compound, system, method, remark, E_vac − E_VBM [eV]
LiInCl4, two-dimensional crystal, PBE+D3(BJ), -, 8.10
AlIn4GaTe3Se3, "two-dimensional crystal, -0.75% in-plane biaxial strain", GGA-PBEsol, doubtful, 5.59
Cu2MnBr6, sheet, GGA-PBEsol, -, 5.76
LaLuGeI2, "two-dimensional crystal, +2.4% in-plane biaxial strain", HSE06@PBE, doubtful, 4.79
Al2SeS, "two-dimensional crystal, +2% in-plane biaxial strain", HSE06@PBE, doubtful, 6.38
HfSn3S8, "two-dimensional crystal, +1% in-plane biaxial strain", HSE06@PBE, -, 7.43
tin(IV) sulfide, two-dimensional crystal, HSE06@PBE, -, 7.31
BiSbSe3, two-dimensional crystal, WC, -, 5.67
In2SeS, sheet, r²SCAN, doubtful, 6.51
hafnium triselenide, two-dimensional crystal, WC, -, 5.32
VReSe2S2, "two-dimensional crystal, +1% in-plane uniaxial strain perpendicular to the shortest lattice vector, other dimensions fixed", r²SCAN, doubtful, 5.52
Ge2PBr, "sheet, -1.2% uniaxial strain along a shortest lattice vector", SCAN, -, 5.70
gallium(II) selenide, two-dimensional crystal, HSE03, -, 6.23
WMo3O12, "two-dimensional crystal, +0.5% in-plane uniaxial strain perpendicular to the shortest lattice vector", GGA-PBEsol, doubtful, 8.07
tellurium(I) iodide, "two-dimensional crystal, +1.5% in-plane biaxial strain", r²SCAN, -, 5.67
nickel dibromide, "two-dimensional crystal, -2% in-plane uniaxial strain perpendicular to the shortest lattice vector", GGA-PBEsol, -, 5.66
V2MoO8, two-dimensional crystal, GGA-PBE, doubtful, 8.41
indium(II) sulfide, "two-dimensional crystal, uniaxial strain of +2.4% parallel to the shortest primitive vector", GGA-PBEsol, -, 6.34
Pt2SSe3, "sheet, -2% biaxial strain in its plane", LDA, doubtful, 5.53
WSeTe, "two-dimensional crystal, constrained to the TiSeTe lattice", GGA-PBE, -, 4.99
Ga2SeS, two-dimensional crystal, MS2, doubtful, 6.18
HgNiCl4, two-dimensional crystal, r2SCAN+rVV10, -, 7.50
GaSBr, two-dimensional crystal, GGA-PBE, -, 6.23
NiBiSbTe4, two-dimensional crystal, MS2, -, 4.49